Relaxed structures from a DFT study of B on Si's site next to Mg on Si's site in Si3N4 (P63/m)

They can include metastable forms, forms that only their symmetry keeps from distorting, and reference structures, such as a clean host or a free molecule. Many lattices were held, and may come from another functional. Learned potentials proposed many of the starting structures, and made any amorphous part.

A supercell with the defect (1 B, 1 Mg, 96 N and 70 Si atoms, net moment 1 μB), relaxed in HSE06:
168
Lattice="0 -13.173 0 11.4082 -6.5865 0 -3.8027 6.5865 11.6245" pbc="T T T"
Si 3.582 -4.086 0.568
N 8.652 -15.375 0.749
Si 10.016 -14.32 0.749
N 5.174 -12.801 0.736
N 8.96 -11.21 0.738
N 1.378 -11.105 0.738
Si -0.225 -10.469 0.737
Si 7.37 -10.498 0.731
N -0.009 -8.764 0.736
N 4.815 -8.76 0.719
N 7.597 -8.78 0.723
Si 1.585 -8.116 0.726
Si 9.185 -8.12 0.736
Si 6.22 -7.739 0.717
N 1.355 -6.398 0.727
N 9.052 -6.399 0.734
N 5.197 -4.629 0.704
N 1.024 -2.073 0.725
B 1.823 -0.83 0.746
Mg 5.425 -14.689 0.759
N 2.21 -13.39 2.042
Si 1.372 -5.413 2.145
N 2.792 -4.361 2.079
N 10.4 -17.58 2.188
Si 7.839 -15.865 2.227
N 10.001 -13.371 2.212
Si 5.179 -11.985 2.176
Si 2.2 -11.634 2.161
Si 9.808 -11.648 2.193
N 3.777 -10.955 2.228
N 6.584 -10.953 2.208
Si 4.01 -9.254 2.183
N 10.027 -8.565 2.184
N 2.437 -8.526 2.173
N 6.197 -6.788 2.169
Si 9.011 -5.445 2.179
Si 6.042 -5.053 2.179
N -0.001 -4.37 2.152
N 7.639 -4.42 2.175
Si 0.21 -2.657 2.176
N 6.305 -15.258 2.369
N 3.804 -2.161 3.491
Si 2.394 -1.146 3.527
Si 5.434 -14.68 3.646
N 5.198 -12.95 3.64
N 1.371 -11.198 3.626
Si -0.205 -10.483 3.636
Si 7.399 -10.487 3.65
N 7.61 -8.77 3.646
N 4.818 -8.746 3.635
Si 1.61 -8.082 3.623
Si 9.199 -8.105 3.638
Si 6.225 -7.734 3.627
N 9.039 -6.381 3.637
N 1.436 -6.349 3.606
N 5.162 -4.637 3.618
Si 3.607 -3.88 3.567
N 1.017 -2.189 3.62
N 8.694 -15.385 3.681
Si 10.045 -14.327 3.672
N 8.986 -11.205 3.658
N 0.027 -8.766 3.662
N 2.789 -4.376 5.035
N 2.391 -0.212 5.016
Si 5.183 -12.013 5.088
Si 2.217 -11.657 5.06
N 3.801 -10.969 5.102
N 6.593 -10.995 5.102
Si 4.013 -9.255 5.086
N 2.426 -8.541 5.082
N -1.385 -6.802 5.145
N 6.203 -6.79 5.084
Si 1.395 -5.41 5.065
Si 8.984 -5.42 5.076
Si -1.584 -5.076 5.11
Si 6.006 -5.066 5.077
N 0.002 -4.39 5.079
N 7.599 -4.384 5.088
Si 0.213 -2.676 5.075
Si 7.813 -2.662 5.098
N -1.371 -1.976 5.085
N 6.233 -1.95 5.135
N -1.016 2.189 5.091
N 1.377 -11.214 6.522
Si -0.2 -10.508 6.535
N 4.814 -8.753 6.54
N 7.61 -8.79 6.547
Si 1.597 -8.087 6.532
Si 9.198 -8.109 6.532
Si 6.226 -7.745 6.535
N 1.417 -6.366 6.52
N 9.013 -6.381 6.522
N 5.165 -4.624 6.53
Si 3.59 -3.903 6.507
N 1.024 -2.174 6.521
N 3.804 -2.19 6.502
Si 2.425 -1.152 6.487
N 8.624 -15.349 6.572
N 5.2 -12.957 6.551
N 8.984 -11.238 6.572
Si 7.401 -10.51 6.554
Si -1.384 -7.753 6.607
Si 5.392 -1.505 6.556
N 0.007 -8.788 6.656
Si 5.185 -12.018 8.002
N 3.803 -10.975 8.001
N 6.591 -11.009 8.001
Si 4.025 -9.262 8.002
N 2.415 -8.549 7.977
N 6.199 -6.793 7.987
Si 1.384 -5.428 7.985
Si -1.58 -5.077 8.03
Si 5.994 -5.074 7.987
N 0.003 -4.394 7.98
N 2.783 -4.405 7.969
N 7.587 -4.392 7.993
Si 0.219 -2.675 7.977
Si 7.795 -2.682 7.998
N -1.366 -1.972 7.979
N 6.224 -1.97 8.007
N 2.4 -0.21 7.954
Si -2.463 1.138 7.972
Si 2.227 1.509 7.962
N -1.032 2.162 7.981
N -1.382 -6.833 8.109
N 4.898 -8.807 9.422
Si 6.251 -7.746 9.441
N 1.38 -6.376 9.448
N 5.165 -4.619 9.441
Si 3.584 -3.9 9.429
N 1.017 -2.163 9.428
N 3.801 -2.187 9.42
Si -2.212 -1.545 9.428
Si 2.422 -1.15 9.42
N -2.484 0.165 9.399
N 5.23 0.198 9.45
N 1.385 1.942 9.422
Si -0.228 2.5 9.441
Si 7.389 -10.506 9.453
N 7.618 -8.8 9.45
Si 1.736 -8.056 9.482
N -2.431 -4.618 9.459
Si 5.389 -1.523 9.452
N -2.807 4.375 9.468
Si -1.513 -7.7 9.611
N -0.05 -8.886 9.984
N 2.559 -8.633 10.76
N -0.03 -4.367 10.85
N -1.041 1.923 10.824
Si 5.216 -12.043 10.909
N 3.851 -11.009 10.901
N 6.603 -11.009 10.91
Si 4.076 -9.288 10.889
N 6.198 -6.791 10.902
Si 1.368 -5.394 10.929
Si 5.981 -5.069 10.905
Si -1.612 -5.026 10.934
N 2.776 -4.372 10.874
N 7.585 -4.392 10.917
Si 0.205 -2.662 10.884
Si 7.793 -2.68 10.923
N 6.216 -1.985 10.907
N -1.372 -1.939 10.89
N 2.398 -0.206 10.88
Si -2.522 1.066 10.869
Si 2.266 1.522 10.877
N -1.635 -6.779 11.059
N 0.043 4.162 11.414
